compound, symmetry, system, theory, surface energy σ [J m⁻²]
Pr2GaTe, Cmcm, (010) surface, r²SCAN, 0.29